Simulation summary

1. monoclinic CdMg2S2O in Cm, no. 8: r²SCAN mean nearest-neighbour (NN) distance of oxygen for a coordination number of 4 2.103 angstrom, mean nearest-neighbour (NN) distance of sulfur for a coordination number of 4 2.467 angstrom